Simulation summary

- Ca4P (calcium phosphide) (space group #221): r2SCAN+rVV10 L* value 64, a* 2, yellowness (b*) -3, C*ab 3
- intermetallic Y3Ag (space group #71): DFT-r2SCAN L* value 75, a* 0.00, yellowness (b*) -3, C*ab 3
- LaY2Te4 (space group Cmcm): r2SCAN+rVV10 L* value 58, a* 0.00, yellowness (b*) -14, C*ab 14
- B2 RhLu: DFT-r2SCAN L* value 77, a* -5, yellowness (b*) 31, C*ab 31
- intermetallic ZrTiCu (space group #123): DFT-r2SCAN L* value 83, a* -2, yellowness (b*) 1, C*ab 2
- intermetallic LaPdAl11 (space group #12): DFT-r2SCAN L* value 90, a* 0.00, yellowness (b*) 2, C*ab 2
- NiPdSb (nickel palladium antimonide) (space group #129): DFT-r2SCAN L* value 75, a* 6, yellowness (b*) 7, C*ab 9
- Ag3Zn8Ga2 (space group R-3m): DFT-r2SCAN L* value 90, a* -1, yellowness (b*) 1, C*ab 1
- intermetallic HfRu5Ga4 (space group #123): DFT-r2SCAN L* value 71, a* -4, yellowness (b*) -2, C*ab 4
- intermetallic Pd12AgSn3 (space group #123): DFT-r2SCAN L* value 83, a* -1, yellowness (b*) 2, C*ab 2
- intermetallic Sc2Ni (space group #227): DFT-r2SCAN L* value 78, a* -2, yellowness (b*) -3, C*ab 4
- BaIr3Sn2 (space group P6/mmm): DFT-r2SCAN L* value 82, a* -1, yellowness (b*) 15, C*ab 15
- intermetallic Sc3Zr2Ag (space group #123): DFT-r2SCAN L* value 79, a* -1, yellowness (b*) 1, C*ab 1
- La2ZnAl7 (space group P4mm): DFT-r2SCAN L* value 82, a* 1, yellowness (b*) -1, C*ab 1
- ZrWGe (space group Pnma): DFT-r2SCAN L* value 76, a* -1, yellowness (b*) 3, C*ab 3
- intermetallic ScPdSn2 (space group #123): DFT-r2SCAN L* value 81, a* 0.00, yellowness (b*) 1, C*ab 1
- Dy2Rh3Si5 (dysprosium rhodium silicide) (space group #72): DFT-r2SCAN L* value 71, a* 3, yellowness (b*) 2, C*ab 4
- SrBi2Sb (strontium bismuth antimonide) (space group #123): r2SCAN+rVV10 L* value 90, a* 1, yellowness (b*) 3, C*ab 3
- V6GaP (vanadium gallium phosphide) (space group #200): DFT-r2SCAN L* value 81, a* 1, yellowness (b*) 1, C*ab 1
- BaPd2Zn9 (space group I41/amd): DFT-r2SCAN L* value 85, a* 0.00, yellowness (b*) 5, C*ab 5
- intermetallic Y2Co3Al9 (space group #63): DFT-r2SCAN L* value 77, a* 0.00, yellowness (b*) -1, C*ab 1
- Ba2SrSi6 (barium strontium silicide) (space group #191): DFT-r2SCAN L* value 70, a* 20, yellowness (b*) 15, C*ab 25
- Sr2Pt4Zn3Sb (strontium platinum zinc antimonide) (space group #115): DFT-r2SCAN L* value 82, a* 0.00, yellowness (b*) 7, C*ab 7
- BiMn6O12P (space group #216): r2SCAN+U L* value 52, a* -11, yellowness (b*) 5, C*ab 12
- Y5Te4Se (space group I4/mmm): r2SCAN+rVV10 L* value 60, a* 18, yellowness (b*) 18, C*ab 26
- intermetallic Sr2MgNiSn6 (space group #164): DFT-r2SCAN L* value 81, a* 2, yellowness (b*) -1, C*ab 3
- Hf4C2SbS (space group #187): DFT-r2SCAN L* value 77, a* 3, yellowness (b*) 8, C*ab 8
- intermetallic YZrAu4Zn2 (space group #123): DFT-r2SCAN L* value 77, a* -1, yellowness (b*) 3, C*ab 3
- intermetallic TiPd2Au (space group #123): DFT-r2SCAN L* value 78, a* 6, yellowness (b*) -5, C*ab 8
- intermetallic La5PdAu2 (space group #55): DFT-r2SCAN L* value 84, a* -1, yellowness (b*) 10, C*ab 10
- TiTa2Si6 (space group C222): DFT-r2SCAN L* value 76, a* -3, yellowness (b*) -1, C*ab 4
- intermetallic CaCuGa5 (space group #123): DFT-r2SCAN L* value 90, a* -1, yellowness (b*) 1, C*ab 2